Task: estimate the AM05 result for Ni$_2$Pd$_4$Cu$_3$In$_3$ (space group P3m1, no. 156) (at 9 gigapascals) (remark: doubtful: the average over energy may be far from the value at the Fermi level itself, and can even change the other way).
Answer: electronic DOS in a window of about ±0.4 eV centered on the Fermi energy 0.535 states/eV per atom

Task: estimate the HSE result for MnFe8Pt2Ni (space group Pmm2).
Answer: electronic DOS in a window of about ±0.4 eV centered on the Fermi energy 0.293 states/eV per atom, spin polarisation in the vicinity of the Fermi level -41.30 % and max. atomic spin moment m$_s$ 3.915 Bohr magnetons

Task: estimate the GGA-PBEsol result for NaCa$_3$Ta$_4$N$_8$ (space group R-3m, no. 166) (ε_[11-20] = +0.75%, uniaxial).
Answer: electronic DOS in a window of about ±0.4 eV centered on the Fermi energy 0.293 states/eV per atom, strain energy 0.747 meV atom⁻¹ and tension-positive uniaxial stress 2.850 GPa

Task: estimate the GGA-PBEsol result for CuNiSnSe$_4$ (space group Imma, no. 74).
Answer: electronic DOS in a window of about ±0.4 eV centered on the Fermi energy 0.415 states/eV per atom

Q: What does HISS give for MoCrSb$_4$ (space group Cm, no. 8) ((001) plane strained biaxially by +2.4%, remaining dimensions unchanged)?
A: The electronic DOS in a window of about ±0.4 eV centered on the Fermi energy is 0.309 states/eV per atom and the max. atomic spin moment m$_s$ is 3.809 Bohr magnetons.

Q: What does r²SCAN give for MnRh$_2$Ga$_4$ (space group P4/mmm, no. 123)?
A: The electronic DOS in a window of about ±0.4 eV centered on the Fermi energy is 0.397 states/eV per atom and the max. atomic spin moment m$_s$ is 3.542 Bohr magnetons.

Task: estimate the optB88-vdW result for Fe2Co2Pd4As3P (space group Fmm2) (+2.4% shear strain between [010] and [001]).
Answer: electronic DOS in a window of about ±0.4 eV centered on the Fermi energy 0.833 states/eV per atom

Task: estimate the revTPSS result for Mn$_3$Pd$_5$ (space group P4/mmm, no. 123) (NM calculation).
Answer: electronic DOS in a window of about ±0.4 eV centered on the Fermi energy 1.633 states/eV per atom

Q: What does rev-vdW-DF2 give for TaW$_3$Se$_8$ (space group Pmm2, no. 25) (ε$_{biax}$ = +1.6% in the (010) plane)?
A: The electronic DOS in a window of about ±0.4 eV centered on the Fermi energy is 0.309 states/eV per atom, the strain energy is 6.850 meV atom⁻¹ and the avg. in-plane stress (+ = tension) is 3.269 GPa.

Q: What does r²SCAN give for LaGa$_3$ (space group I4/mmm, no. 139)?
A: The electronic DOS in a window of about ±0.4 eV centered on the Fermi energy is 0.538 states/eV per atom.

Task: estimate the WC result for B$_5$Al$_3$PSb$_7$ (space group Pmm2, no. 25).
Answer: electronic DOS in a window of about ±0.4 eV centered on the Fermi energy 0.079 states/eV per atom

Task: estimate the r²SCAN result for La6GeTe3S2 (space group C2/m) (+1.2% uniaxial strain along [010]).
Answer: electronic DOS in a window of about ±0.4 eV centered on the Fermi energy 0.465 states/eV per atom, strain energy 1.003 meV atom⁻¹ and tension-positive uniaxial stress 0.830 GPa